Calculated properties

When AgNiPtW (space group I-4m2) (lattice parameters set to WRhPtNi values) is calculated with r²SCAN, the ρ × λ (directional average) is 11.39 10⁻¹⁶ Ω m², the basal-plane ρλ is 9.002 10⁻¹⁶ Ω m² and the ρλ along the c-axis is 24.29 10⁻¹⁶ Ω m².
When BaPd2Sb (space group R-3m) is calculated with GGA-PBEsol, the ρ × λ (directional average) is 16.86 10⁻¹⁶ Ω m², the basal-plane ρλ is 11.47 10⁻¹⁶ Ω m², the ρλ along the c-axis is 284.8 10⁻¹⁶ Ω m², the Voigt-Reuss-Hill Poisson ratio ν_VRH is 0.327, the longitudinal acoustic velocity (polycrystalline average) is 3.472 km s⁻¹ and the v_t (polycrystal) is 1.761 km s⁻¹.
When IrPtScSn (space group I-4m2) is calculated with GGA-PBEsol, the ρ × λ (directional average) is 54.37 10⁻¹⁶ Ω m², the basal-plane ρλ is 77.50 10⁻¹⁶ Ω m², the ρλ along the c-axis is 34.05 10⁻¹⁶ Ω m², the Voigt-Reuss-Hill Poisson ratio ν_VRH is 0.326, the longitudinal acoustic velocity (polycrystalline average) is 4.536 km s⁻¹ and the v_t (polycrystal) is 2.304 km s⁻¹.
When AlAu2Ti (space group P4/mmm) is calculated with GGA-PBEsol, the ρ × λ (directional average) is 9.132 10⁻¹⁶ Ω m², the basal-plane ρλ is 7.999 10⁻¹⁶ Ω m² and the ρλ along the c-axis is 12.74 10⁻¹⁶ Ω m².
When Ag2AuIn (space group P4/mmm) is calculated with GGA-PBEsol, the ρ × λ (directional average) is 9.203 10⁻¹⁶ Ω m², the basal-plane ρλ is 8.761 10⁻¹⁶ Ω m², the ρλ along the c-axis is 10.24 10⁻¹⁶ Ω m² and the Voigt-Reuss-Hill Poisson ratio ν_VRH is 0.396.
We ran r²SCAN on AuV (space group P4/nmm) (lattice parameters set to TiAu values) and found that its ρ × λ (directional average) is 12.24 10⁻¹⁶ Ω m², its basal-plane ρλ is 10.33 10⁻¹⁶ Ω m² and its ρλ along the c-axis is 19.44 10⁻¹⁶ Ω m².
We ran GGA-PBEsol on CuPtSc (space group I4mm) and found that its ρ × λ (directional average) is 12.18 10⁻¹⁶ Ω m², its basal-plane ρλ is 13.19 10⁻¹⁶ Ω m², its ρλ along the c-axis is 10.57 10⁻¹⁶ Ω m² and its Voigt-Reuss-Hill Poisson ratio ν_VRH is 0.378.
When AuBa2Si (space group R3m) is calculated with r²SCAN (remark: doubtful: two programs disagree under PBEsol), the ρ × λ (directional average) is 32.48 10⁻¹⁶ Ω m² and the basal-plane ρλ is 24.43 10⁻¹⁶ Ω m².
We ran GGA-PBEsol on PdSe2Sn (space group R-3m) and found that its ρ × λ (directional average) is 9.357 10⁻¹⁶ Ω m², its basal-plane ρλ is 9.646 10⁻¹⁶ Ω m², its ρλ along the c-axis is 8.827 10⁻¹⁶ Ω m², its Voigt-Reuss-Hill Poisson ratio ν_VRH is 0.341, its longitudinal acoustic velocity (polycrystalline average) is 4.031 km s⁻¹ and its v_t (polycrystal) is 1.982 km s⁻¹.
When ZnY3C (space group Pm-3m) is calculated with GGA-PBEsol, the ρ × λ (directional average) is 12.87 10⁻¹⁶ Ω m², the Voigt-Reuss-Hill Poisson ratio ν_VRH is 0.275, the longitudinal acoustic velocity (polycrystalline average) is 5.045 km s⁻¹, the v_t (polycrystal) is 2.810 km s⁻¹ and the elastic Debye temperature θ_D is 330.3 K.
We ran GGA-PBEsol on AlHf2Zr (space group P4/mmm) and found that its ρ × λ (directional average) is 14.30 10⁻¹⁶ Ω m², its basal-plane ρλ is 14.76 10⁻¹⁶ Ω m², its ρλ along the c-axis is 13.48 10⁻¹⁶ Ω m², its Voigt-Reuss-Hill Poisson ratio ν_VRH is 0.258, its longitudinal acoustic velocity (polycrystalline average) is 4.490 km s⁻¹ and its v_t (polycrystal) is 2.566 km s⁻¹.
We ran GGA-PBEsol on Ni2RuTi (space group P4/mmm) and found that its ρ × λ (directional average) is 8.200 10⁻¹⁶ Ω m², its basal-plane ρλ is 9.453 10⁻¹⁶ Ω m², its ρλ along the c-axis is 6.482 10⁻¹⁶ Ω m², its Voigt-Reuss-Hill Poisson ratio ν_VRH is 0.305, its longitudinal acoustic velocity (polycrystalline average) is 6.410 km s⁻¹ and its v_t (polycrystal) is 3.397 km s⁻¹.
We ran GGA-PBEsol on CuSc2Sn (space group P4/mmm) and found that its ρ × λ (directional average) is 16.07 10⁻¹⁶ Ω m², its basal-plane ρλ is 12.97 10⁻¹⁶ Ω m², its ρλ along the c-axis is 30.82 10⁻¹⁶ Ω m², its Voigt-Reuss-Hill Poisson ratio ν_VRH is 0.338, its longitudinal acoustic velocity (polycrystalline average) is 4.657 km s⁻¹ and its v_t (polycrystal) is 2.301 km s⁻¹.
When AgPtSc (space group I4mm) is calculated with GGA-PBEsol, the ρ × λ (directional average) is 12.79 10⁻¹⁶ Ω m², the basal-plane ρλ is 14.02 10⁻¹⁶ Ω m², the ρλ along the c-axis is 10.90 10⁻¹⁶ Ω m² and the Voigt-Reuss-Hill Poisson ratio ν_VRH is 0.365.
We ran r²SCAN on CuMoNi2 (space group I4/mmm) (lattice parameters set to MoPtNi2 values) and found that its ρ × λ (directional average) is 16.15 10⁻¹⁶ Ω m², its basal-plane ρλ is 14.94 10⁻¹⁶ Ω m² and its ρλ along the c-axis is 19.30 10⁻¹⁶ Ω m².
We ran GGA-PBEsol on SrPdP (space group P-6m2) and found that its ρ × λ (directional average) is 15.07 10⁻¹⁶ Ω m², its basal-plane ρλ is 10.87 10⁻¹⁶ Ω m², its ρλ along the c-axis is 66.47 10⁻¹⁶ Ω m², its Voigt-Reuss-Hill Poisson ratio ν_VRH is 0.313, its longitudinal acoustic velocity (polycrystalline average) is 4.730 km s⁻¹ and its v_t (polycrystal) is 2.466 km s⁻¹.
When BaLaPd2 (space group P4/mmm) is calculated with GGA-PBEsol, the ρ × λ (directional average) is 16.08 10⁻¹⁶ Ω m², the basal-plane ρλ is 14.01 10⁻¹⁶ Ω m², the ρλ along the c-axis is 22.84 10⁻¹⁶ Ω m², the Voigt-Reuss-Hill Poisson ratio ν_VRH is 0.344, the longitudinal acoustic velocity (polycrystalline average) is 3.129 km s⁻¹ and the v_t (polycrystal) is 1.526 km s⁻¹.
When MoNi2Ru (space group I-4m2) is calculated with GGA-PBEsol, the ρ × λ (directional average) is 9.290 10⁻¹⁶ Ω m², the basal-plane ρλ is 10.28 10⁻¹⁶ Ω m², the ρλ along the c-axis is 7.793 10⁻¹⁶ Ω m², the Voigt-Reuss-Hill Poisson ratio ν_VRH is 0.323, the longitudinal acoustic velocity (polycrystalline average) is 6.370 km s⁻¹ and the v_t (polycrystal) is 3.260 km s⁻¹.
We ran GGA-PBEsol on O2YZr (space group P4/mmm) and found that its ρ × λ (directional average) is 7.469 10⁻¹⁶ Ω m², its basal-plane ρλ is 7.170 10⁻¹⁶ Ω m², its ρλ along the c-axis is 8.152 10⁻¹⁶ Ω m² and its Voigt-Reuss-Hill Poisson ratio ν_VRH is 0.356.
We ran N12 on IrNi (space group P4/mmm) (lattice parameters set to IrRh values) and found that its ρ × λ (directional average) is 5.315 10⁻¹⁶ Ω m², its basal-plane ρλ is 5.051 10⁻¹⁶ Ω m² and its ρλ along the c-axis is 5.935 10⁻¹⁶ Ω m².
When VTaCB (space group P-6m2) is calculated with GGA-PBEsol, the ρ × λ (directional average) is 15.09 10⁻¹⁶ Ω m², the basal-plane ρλ is 18.45 10⁻¹⁶ Ω m², the ρλ along the c-axis is 11.06 10⁻¹⁶ Ω m² and the Voigt-Reuss-Hill Poisson ratio ν_VRH is 0.341.
When TiZrGe (space group Pmm2) is calculated with r²SCAN (remark: doubtful), the ρ × λ (directional average) is 14.73 10⁻¹⁶ Ω m².
When InNi2Sn (space group P4/mmm) (lattice parameters set to PdNi2Sn values) is calculated with GGA-PBEsol, the ρ × λ (directional average) is 9.456 10⁻¹⁶ Ω m², the basal-plane ρλ is 9.538 10⁻¹⁶ Ω m² and the ρλ along the c-axis is 9.297 10⁻¹⁶ Ω m².
We ran GGA-PBEsol on PtAu2Zn (space group P4/mmm) and found that its ρ × λ (directional average) is 20.44 10⁻¹⁶ Ω m², its basal-plane ρλ is 16.79 10⁻¹⁶ Ω m², its ρλ along the c-axis is 36.13 10⁻¹⁶ Ω m², its Voigt-Reuss-Hill Poisson ratio ν_VRH is 0.357, its longitudinal acoustic velocity (polycrystalline average) is 3.929 km s⁻¹ and its v_t (polycrystal) is 1.851 km s⁻¹.
When AgCuLaY (space group P4mm) is calculated with GGA-PBEsol, the ρ × λ (directional average) is 11.98 10⁻¹⁶ Ω m², the basal-plane ρλ is 10.27 10⁻¹⁶ Ω m², the ρλ along the c-axis is 17.97 10⁻¹⁶ Ω m², the Voigt-Reuss-Hill Poisson ratio ν_VRH is 0.351, the longitudinal acoustic velocity (polycrystalline average) is 3.648 km s⁻¹ and the v_t (polycrystal) is 1.746 km s⁻¹.
We ran GGA-PBEsol on Pt3Re (space group I4/mmm) and found that its ρ × λ (directional average) is 7.979 10⁻¹⁶ Ω m², its basal-plane ρλ is 6.596 10⁻¹⁶ Ω m², its ρλ along the c-axis is 13.74 10⁻¹⁶ Ω m², its Voigt-Reuss-Hill Poisson ratio ν_VRH is 0.295, its longitudinal acoustic velocity (polycrystalline average) is 4.971 km s⁻¹ and its v_t (polycrystal) is 2.682 km s⁻¹.
When CuIr2Ta (space group I4/mmm) is calculated with GGA-PBEsol, the ρ × λ (directional average) is 9.240 10⁻¹⁶ Ω m², the basal-plane ρλ is 12.50 10⁻¹⁶ Ω m², the ρλ along the c-axis is 6.075 10⁻¹⁶ Ω m², the Voigt-Reuss-Hill Poisson ratio ν_VRH is 0.323, the longitudinal acoustic velocity (polycrystalline average) is 4.939 km s⁻¹ and the v_t (polycrystal) is 2.523 km s⁻¹.
When MgSc2Sn (space group P4/mmm) is calculated with GGA-PBEsol, the ρ × λ (directional average) is 15.01 10⁻¹⁶ Ω m², the basal-plane ρλ is 13.59 10⁻¹⁶ Ω m², the ρλ along the c-axis is 19.00 10⁻¹⁶ Ω m², the Voigt-Reuss-Hill Poisson ratio ν_VRH is 0.247, the longitudinal acoustic velocity (polycrystalline average) is 5.228 km s⁻¹ and the v_t (polycrystal) is 3.028 km s⁻¹.
We ran GGA-PBEsol on AgSiY (space group P-6m2) and found that its ρ × λ (directional average) is 13.57 10⁻¹⁶ Ω m², its basal-plane ρλ is 19.74 10⁻¹⁶ Ω m², its ρλ along the c-axis is 8.348 10⁻¹⁶ Ω m², its Voigt-Reuss-Hill Poisson ratio ν_VRH is 0.258, its longitudinal acoustic velocity (polycrystalline average) is 5.104 km s⁻¹ and its v_t (polycrystal) is 2.915 km s⁻¹.
We ran GGA-PBEsol on Ca2Rh3 (space group Immm) and found that its ρ × λ (directional average) is 10.72 10⁻¹⁶ Ω m², its Voigt-Reuss-Hill Poisson ratio ν_VRH is 0.345, its longitudinal acoustic velocity (polycrystalline average) is 4.726 km s⁻¹, its v_t (polycrystal) is 2.301 km s⁻¹ and its elastic Debye temperature θ_D is 284.4 K.
We ran GGA-PBEsol on AgTi2Zr (space group P4/mmm) and found that its ρ × λ (directional average) is 15.37 10⁻¹⁶ Ω m², its basal-plane ρλ is 13.87 10⁻¹⁶ Ω m², its ρλ along the c-axis is 19.61 10⁻¹⁶ Ω m², its Voigt-Reuss-Hill Poisson ratio ν_VRH is 0.322, its longitudinal acoustic velocity (polycrystalline average) is 5.105 km s⁻¹ and its v_t (polycrystal) is 2.617 km s⁻¹.
When HfVAl2 (space group P4/mmm) is calculated with GGA-PBEsol, the ρ × λ (directional average) is 11.36 10⁻¹⁶ Ω m², the basal-plane ρλ is 11.17 10⁻¹⁶ Ω m², the ρλ along the c-axis is 11.74 10⁻¹⁶ Ω m², the Voigt-Reuss-Hill Poisson ratio ν_VRH is 0.264, the longitudinal acoustic velocity (polycrystalline average) is 5.582 km s⁻¹ and the v_t (polycrystal) is 3.163 km s⁻¹.